DFT results

formula	space group	case	method	remark	result	lab value
AlBN₂	P3m1	(11-20) facet, film thickness 5.7 Å	PBE+D4	-	E_surf 1.02 J/m^2	-
Hf3VN4	Cmmm	-	r²SCAN	doubtful: it includes the strain energy of another functional's geometry	formation enthalpy -1.74 eV/atom	-
beta-Ge3N4	P63/m	neutral Ge interstitial, 28-atom cell	PBE	doubtful: the moment doesn't fit the electron count, so bands are partly filled on this k-mesh	net μ_spin per cell 0.815 μB; largest atomic spin magnetic moment 0.268 μB	-
C₃Ge₂Si₅	I-4m2	indium-for-silicon substitution (site 3 of 3), doped with 10% indium	PBEsol	-	D(E) averaged from about 0.4 eV below to about 0.4 eV above EF 0.178 states/eV per atom	-
ordered InP₀.₅Sb₀.₅	P3m1	-	PET-MAD-S 1.6 (machine-learned potential)	-	arithmetic mean of the Voigt and Reuss shear moduli 23.33 GPa; aggregate Young's modulus Y (VRH) 60.83 GPa; elastic stiffness constant C11 83.14 GPa; elastic stiffness constant C12 36.55 GPa; elastic stiffness constant C13 30.31 GPa; elastic stiffness constant C33 104.5 GPa	-
Al3GaAs4	Cm	-	optB88-vdW	doubtful: it includes the strain energy of another functional's geometry	mixing energy relative to GaAs and AlAs in the P63mc structure 2.198 meV atom⁻¹	-
B₂Ta₃	P4/mbm	-	PBE	-	formation enthalpy -0.67 eV/atom	-
ZnO (zinc oxide)	F-43m	-	rigid-ion Morse (force field)	-	B0 152 GPa	ZnO (zincite, P63mc): bulk modulus = 143.5 GPa (single crystal, 298 K, adiabatic)